Simulation summary

Formula  Space group  Case  Functional  Remark  Result
trigonal VSnSSe3  P3m1, No. 156  lattice parameters set to VPtSSe3 values  DFT-LDA  -  D(E) averaged from about 0.2 eV below to about 0.2 eV above E_F 0.518 states/eV per atom; spin polarization ratio near the Fermi energy 74.69 %; maximum atom-resolved spin moment 1.301 μB
trigonal MoCrC2  P-3m1, No. 164  -  PBE+SOC  -  D(E) averaged from about 0.2 eV below to about 0.2 eV above E_F 0.446 states/eV per atom; mean Fermi speed 2.924 10⁵ m/s
orthorhombic TiZr2NbSi4  Pmm2, No. 25  -  DFT-LDA  -  D(E) averaged from about 0.2 eV below to about 0.2 eV above E_F 0.571 states/eV per atom
tetragonal TiMoN  I-4m2, No. 119  (001)-plane biaxial strain: +0.8%  DFT-LDA  -  D(E) averaged from about 0.2 eV below to about 0.2 eV above E_F 0.549 states/eV per atom
AlB4N4P  R3m  -  DFT-LDA  -  D(E) averaged from about 0.2 eV below to about 0.2 eV above E_F 0.051 states/eV per atom
trigonal Cu2Al3  P-3m1, No. 164  (0001)-plane biaxial strain: +0.8%  GGA-PBEsol  -  D(E) averaged from about 0.2 eV below to about 0.2 eV above E_F 0.262 states/eV per atom; total energy per atom referenced to zero strain 1.489 meV atom⁻¹; average in-plane stress (tensile positive) 1.973 GPa
trigonal NiAu2InSn  P3m1, No. 156  -  GGA-PBEsol  -  D(E) averaged from about 0.2 eV below to about 0.2 eV above E_F 0.430 states/eV per atom
tetragonal Mg2Sn2Se3S  I4/mmm, No. 139  at 1 GPa  r²SCAN  doubtful  D(E) averaged from about 0.2 eV below to about 0.2 eV above E_F 0.034 states/eV per atom
trigonal titanium(IV) selenide  P-3m1, No. 164  lattice parameters set to HfSe2 values  rev-vdW-DF2  doubtful  D(E) averaged from about 0.2 eV below to about 0.2 eV above E_F 0.263 states/eV per atom
monoclinic Ni3Al4  C2/m, No. 12  (100)-plane biaxial strain: -2.4%  GGA-PBE  -  D(E) averaged from about 0.2 eV below to about 0.2 eV above E_F 0.462 states/eV per atom
HfZr3N4  R-3m  -2.25% uniaxial strain along [0001]  r²SCAN  -  D(E) averaged from about 0.2 eV below to about 0.2 eV above E_F 0.290 states/eV per atom
NaTl-type LiCd  Fd-3m  -  GGA-PBE  -  D(E) averaged from about 0.2 eV below to about 0.2 eV above E_F 0.324 states/eV per atom; mean Fermi speed 10.51 10⁵ m/s
tetragonal EuTiO2S  P4/mmm, No. 123  -  GGA-PBEsol  doubtful  D(E) averaged from about 0.2 eV below to about 0.2 eV above E_F 0.697 states/eV per atom; spin polarization ratio near the Fermi energy 76.62 %
trigonal CoCuAl3  P3m1, No. 156  -  GGA-PBE  -  D(E) averaged from about 0.2 eV below to about 0.2 eV above E_F 0.281 states/eV per atom; directionally averaged bare plasma frequency 4.647 eV; unscreened plasma energy in the basal plane 5.032 eV; c-axis Drude plasma frequency 3.763 eV; direction-averaged ρλ 15.61 10⁻¹⁶ Ω m²; basal-plane ρλ 13.22 10⁻¹⁶ Ω m²
Mn3Fe3Ge2  R-3m  -  GGA-PBE  doubtful  D(E) averaged from about 0.2 eV below to about 0.2 eV above E_F 0.605 states/eV per atom; spin polarization ratio near the Fermi energy 73.91 %; maximum atom-resolved spin moment 2.568 μB
TaWAs2Cl2  P-6m2  at 4 GPa  optB88-vdW  -  D(E) averaged from about 0.2 eV below to about 0.2 eV above E_F 0.503 states/eV per atom